CH2CHCCH adsorbed on Si-terminated PtSi(011) (axes b < a < c)
functional: rev-vdW-DF2
remark: this method missed its lab check on binding energies
adsorption free energy in the harmonic approximation at 200 °C and 10 Pa: -1.42 eV
adsorption free energy in the harmonic approximation at 300 °C and 10 Pa: -1.13 eV
adsorption free energy in the harmonic approximation at 400 °C and 10 Pa: -0.84 eV

MoO2Cl2(ads) on Mo(111)
functional: rev-vdW-DF2
remark: this method missed its lab check on binding energies; some starts fell apart, so it may be short-lived
adsorption free energy in the harmonic approximation at 200 °C and 10 Pa: -4.71 eV
adsorption free energy in the harmonic approximation at 300 °C and 10 Pa: -4.41 eV
adsorption free energy in the harmonic approximation at 400 °C and 10 Pa: -4.12 eV

CH3CH(CH3)OH(ads) on Co(0001)
functional: r2SCAN+rVV10//rev-vdW-DF2
remark: the same calculation in rev-vdW-DF2 missed its lab check on binding energies
adsorption free energy in the harmonic approximation at 200 °C and 10 Pa: 0.38 eV
adsorption free energy in the harmonic approximation at 300 °C and 10 Pa: 0.63 eV
adsorption free energy in the harmonic approximation at 400 °C and 10 Pa: 0.87 eV

CH3CH2CH3 adsorbed on Si-terminated hexagonal MoSi2(10-11)
functional: r2SCAN+rVV10//rev-vdW-DF2
remark: the same calculation in rev-vdW-DF2 missed its lab check on binding energies
adsorption free energy in the harmonic approximation at 200 °C and 10 Pa: 0.74 eV
adsorption free energy in the harmonic approximation at 300 °C and 10 Pa: 0.95 eV
adsorption free energy in the harmonic approximation at 400 °C and 10 Pa: 1.15 eV

AlI3 adsorbed on the Al-terminated Al3Ti(110) surface
functional: RPBE//rev-vdW-DF2
remark: the same calculation in rev-vdW-DF2 missed its lab check on binding energies; some starts fell apart, so it may be short-lived
adsorption free energy in the harmonic approximation at 200 °C and 10 Pa: -0.02 eV
adsorption free energy in the harmonic approximation at 300 °C and 10 Pa: 0.24 eV
adsorption free energy in the harmonic approximation at 400 °C and 10 Pa: 0.50 eV

C2H6(ads) on Cu(111)
functional: rev-vdW-DF2
remark: this method missed its lab check on binding energies
adsorption free energy in the harmonic approximation at 200 °C and 10 Pa: 0.71 eV
adsorption free energy in the harmonic approximation at 300 °C and 10 Pa: 0.89 eV
adsorption free energy in the harmonic approximation at 400 °C and 10 Pa: 1.07 eV

Co(iPr-dad)2 adsorbed on Al/Co-terminated CoAl(110), iPr-dad: 1,4-diisopropyl-1,4-diazabutadiene
functional: rev-vdW-DF2
remark: this method missed its lab check on binding energies
adsorption free energy in the harmonic approximation at 200 °C and 10 Pa: -0.27 eV
adsorption free energy in the harmonic approximation at 300 °C and 10 Pa: 0.12 eV
adsorption free energy in the harmonic approximation at 400 °C and 10 Pa: 0.50 eV

CH3N(CH3)CH2CHNCH3 adsorbed on the Ni/Si termination of NiSi(111)
functional: rev-vdW-DF2
remark: this method missed its lab check on binding energies
adsorption free energy in the harmonic approximation at 200 °C and 10 Pa: -1.15 eV
adsorption free energy in the harmonic approximation at 300 °C and 10 Pa: -0.82 eV
adsorption free energy in the harmonic approximation at 400 °C and 10 Pa: -0.50 eV

Al(C2H5)2Cl adsorbed on the Al/Ni termination of NiAl(110)
functional: optB88-vdW//rev-vdW-DF2
remark: the same calculation in rev-vdW-DF2 missed its lab check on binding energies
adsorption free energy in the harmonic approximation at 200 °C and 10 Pa: -0.07 eV
adsorption free energy in the harmonic approximation at 300 °C and 10 Pa: 0.20 eV
adsorption free energy in the harmonic approximation at 400 °C and 10 Pa: 0.47 eV

CH3CH(CH3)OH adsorbed on Ir(111)
functional: rev-vdW-DF2
remark: this method missed its lab check on binding energies
adsorption free energy in the harmonic approximation at 200 °C and 10 Pa: 0.39 eV
adsorption free energy in the harmonic approximation at 300 °C and 10 Pa: 0.64 eV
adsorption free energy in the harmonic approximation at 400 °C and 10 Pa: 0.88 eV

HCN adsorbed on C49 TiSi2(021) with Si termination (a < c < b setting)
functional: r2SCAN+rVV10//rev-vdW-DF2
remark: the same calculation in rev-vdW-DF2 missed its lab check on binding energies
adsorption free energy in the harmonic approximation at 200 °C and 10 Pa: -0.74 eV
adsorption free energy in the harmonic approximation at 300 °C and 10 Pa: -0.48 eV
adsorption free energy in the harmonic approximation at 400 °C and 10 Pa: -0.22 eV

HCl adsorbed on the Si-terminated TaSi2(10-12) surface
functional: rev-vdW-DF2
remark: this method missed its lab check on binding energies
adsorption free energy in the harmonic approximation at 200 °C and 10 Pa: 0.71 eV
adsorption free energy in the harmonic approximation at 300 °C and 10 Pa: 0.90 eV
adsorption free energy in the harmonic approximation at 400 °C and 10 Pa: 1.09 eV